First-principles data

At the r2SCAN+rVV10 level, H2O adsorbed on a full inhibitor layer of methanesulfonic acid (bound by MeSO3H → CH3SO3* + ½ H2; 5.4 per nm²) on pristine Cu(111) (1.48 nm² cell) (remark: includes a rearrangement of the surface) shows a shortest distance from the molecule's O to the surface's Cu of 2.02 Å, a shortest distance from the molecule's H to the surface's O of 1.63 Å, a shortest distance from the molecule's H to the surface's S of 2.69 Å and a net Bader charge of the adsorbed molecule of 0.07 e.